DFT results

low-density amorphous SiO$_2$, one NH3 molecule, at one cell's lowest site, centred 2.4 Å from the nearest atom of the undisturbed glass, closest contact N to Si 2.03 Å by rev-vdW-DF2 on r²SCAN+rVV10 geometries (remark: not checked against measurements; the glass is a bond-switching model) => ΔE$_{sol}$ (free gas → dissolved state, negative if exothermic) -0.73 eV
amorphous porous organosilicate (SiCOH) with a 2:3 molar ratio of methyl groups to silicon (Si$_{27}$C$_{18}$O$_{45}$H$_{54}$ structural model), one Cl2 molecule, at one cell's lowest site, centred 2.94 Å from the nearest atom of the undisturbed glass, closest contact Cl to O 2.80 Å by r²SCAN on r²SCAN+rVV10 geometries (remark: not checked against measurements; the glass is a bond-switching model; for the intact gas, which may also react with the glass) => ΔE$_{sol}$ (free gas → dissolved state, negative if exothermic) -0.21 eV
TiSi$_2$ (Fddd), P bound to the Si vacancy, P next to 5 Ti and 9 Si, including the vacancy's formation, P taken from PH3 with release of H2, removed Si referred to the pure element by RPBE on rescaled r²SCAN geometries (remark: not checked against measurements) => E$_{sol}$ (no ZPE) -0.23 eV, impurity solution energy after r2SCAN zero-point correction -0.41 eV